Calculated properties

HSE06@PBE gives ordered Si<sub>0.5</sub>Ge<sub>0.5</sub>O<sub>2</sub> [F-43m, cubic] a computed band gap of 6.23 eV.

DFT-PBE gives Al<sub>3</sub>As<sub>2</sub>In<sub>3</sub>Sb<sub>4</sub> [Cm, monoclinic] (remark: doubtful: the gap is so narrow that the bands may be crossed or inverted) a computed band gap of 0.08 eV.

WC gives O<sub>2</sub>Ti [P3<sub>1</sub>21, trigonal] a computed band gap of 3.42 eV. Experiment gives O2Ti (phase not stated) a band gap of 3.0 eV (298 K).

PBE+D3(BJ) gives a nanosheet of Janus PtSSe (2 layers) a computed band gap of 0.36 eV.